Simulation summary

Compound  Case  Theory  Remark  Optical permittivity along a  Optical permittivity along b  Optical permittivity along c
perovskite SrTiO3 with 1 Sr replaced by Ba and 1 Ti by Hf in a supercell of 8 formula units  one quasi-random cell, stress-free, space group R3, pseudocubic axes a ≤ b ≤ c  LDA  the same calculation in PBEsol on the r2SCAN+rVV10 structure missed its lab check  5.93  5.93  5.93
rock-salt BaO supercell with 4 of its 16 Ba atoms replaced by Ca  single quasirandom supercell with P1 symmetry at zero stress, pseudocubic axes a, b, c from shortest to longest  LDA  the same calculation in PBEsol on the r2SCAN+rVV10 structure missed its lab check  4.33  4.35  4.27
anatase cell of 24 TiO2 units in which yttrium replaces 2 of the titanium atoms and 1 oxygen atom is missing  lowest-energy config. found, stress = 0, SG Pm, ideal anatase axes a ≤ b  PBEsol on r²SCAN+rVV10 geometries  this method missed its lab check  6.17  6.39  5.83
Ruddlesden-Popper Sr4Ti3O10 with 2 Ti replaced by Hf per 2 formula units  lowest-energy arrangement among those sampled, no residual stress, space group P21/c, a ≤ b on the ideal Ruddlesden-Popper lattice  PBEsol  the same calculation in PBEsol on the r2SCAN+rVV10 structure missed its lab check; the Ruddlesden-Popper cell can't hold tilts that may lower it  5.09  5.09  5.02
halite-structure MgO with 2 B at Mg sites plus 1 Mg vacancy, 16 formula units per cell  lowest arrangement found, stress-free, space group Fmm2, pseudocubic axes a ≤ b ≤ c  LDA  the same calculation in PBEsol on the r2SCAN+rVV10 structure missed its lab check  3.04  3.04  3.06
perovskite CaTiO3 with 2 Er for Ti and 1 O vacancy in 8 formula units  lowest arrangement found, stress-free, space group P1, pseudocubic axes a ≤ b ≤ c  PBEsol  the same calculation in PBEsol on the r2SCAN+rVV10 structure missed its lab check  5.05  4.97  4.77
perovskite SrTiO3 with 6 Sr replaced by Ba and 6 Ti by Zr in a supercell of 8 formula units  Cm structure, one quasi-random supercell, no external stress, pseudo-cubic axes a, b, c from shortest to longest  PBEsol on r²SCAN+rVV10 geometries  this method missed its lab check  5.15  5.15  4.97
rutile TiO2 with 1 Ce for Ti in 16 formula units  stress-free, space group Fmm2, the ideal rutile cell's axes a ≤ b  LDA  the same calculation in PBEsol on the r2SCAN+rVV10 structure missed its lab check; the rutile cell can't hold a distortion that may lower it; its symmetry isn't settled  7.39  7.39  8.73
rutile-phase TiO2 with 1 zinc substituted for titanium and 1 interstitial zinc for every 16 formula units  lowest-energy configuration found, relaxed to zero stress, space group Cm, parent rutile axes with a ≤ b  PBEsol on r²SCAN+rVV10 geometries  this method missed its lab check; the rutile cell can't hold a distortion that may lower it  6.78  6.81  8.04
superlattice of alternating (111) layers of perovskite BaTiO3 and CaTiO3  2/2 superlattice, fully relaxed, space group R3, pseudocubic axes with a ≤ b ≤ c  PBEsol  the same calculation in PBEsol on the r2SCAN+rVV10 structure missed its lab check  6.01  6.01  6.01
anatase TiO2 with 1 Gd for Ti and 1 Ta for Ti in 16 formula units  lowest arrangement found, stress-free, space group P1, the ideal anatase cell's axes a ≤ b  PBEsol  the same calculation in PBEsol on the r2SCAN+rVV10 structure missed its lab check  6.36  6.39  5.85
perovskite-structured NaTaO3  (111) film at 0% biaxial strain, space group Pnma, pseudocubic axes a ≤ b ≤ c  LDA  the same calculation in PBEsol on the r2SCAN+rVV10 structure missed its lab check; functionals give different space groups  5.32  5.32  5.31
BaZrO3 (perovskite, 8 f.u.) with W-for-Zr substitution (×1) and Ba vacancy (×1)  lowest-energy config. found, stress = 0, SG R3m, pseudocubic a ≤ b ≤ c  PBEsol  the same calculation in PBEsol on the r2SCAN+rVV10 structure missed its lab check  5.00  5.00  5.00
(111)-stacked superlattice of MgO and ZnO, both in the sodium chloride structure  1/1 cation-layer stacking, stress-free, R-3m symmetry, apc ≤ bpc ≤ cpc  PBEsol on r²SCAN+rVV10 geometries  this method missed its lab check  4.01  4.01  4.01
rutile TiO2 with 4 interstitial H and 1 Ti vacancy in 16 formula units  lowest arrangement found, stress-free, space group P1, the ideal rutile cell's axes a ≤ b  LDA  the same calculation in PBEsol on the r2SCAN+rVV10 structure missed its lab check; the rutile cell can't hold a distortion that may lower it  6.91  6.90  7.98
perovskite-type BaTiO3 in which cerium replaces 1 of the titanium atoms in 8 formula units  sp. gr. R3m, zero applied stress, pseudo-cubic basis with c ≥ b ≥ a  LDA  the same calculation in PBEsol on the r2SCAN+rVV10 structure missed its lab check  5.76  5.76  5.76
perovskite SrZrO3 with 1 Zr replaced by In and 1 O by F in a supercell of 8 formula units  most favorable arrangement found, cell and ions relaxed, space group P1, referred to pseudo-cubic axes a ≤ b ≤ c  LDA  the same calculation in PBEsol on the r2SCAN+rVV10 structure missed its lab check  4.54  4.55  4.43
halite-structure MgO with 2 Ga plus 2 Li on the Mg sublattice, 16 formula units per cell  lowest-energy config. found, stress = 0, SG P4/mmm, pseudocubic a ≤ b ≤ c  LDA  the same calculation in PBEsol on the r2SCAN+rVV10 structure missed its lab check  3.31  3.28  3.28
rutile TiO2 supercell (16 formula units) with 1 Lu and 1 Ta substituting for Ti atoms  lowest-energy configuration found, relaxed to zero stress, space group Cm, parent rutile axes with a ≤ b  LDA  the same calculation in PBEsol on the r2SCAN+rVV10 structure missed its lab check; the rutile cell can't hold a distortion that may lower it  7.04  7.04  8.32
perovskite BaTiO3 with 2 Nd for Ba and 1 Ba vacancy in 8 formula units  lowest arrangement found, stress-free, space group P4mm, pseudocubic axes a ≤ b ≤ c  PBEsol on r²SCAN+rVV10 geometries  this method missed its lab check  6.44  6.44  5.86
Ruddlesden-Popper Sr4Ti3O10 with 4 Sr replaced by Pb per 2 formula units  lowest-energy configuration found, zero stress, SG P1, ideal RP-cell axes a ≤ b  PBEsol on r²SCAN+rVV10 geometries  this method missed its lab check; its symmetry isn't settled  6.85  6.29  6.68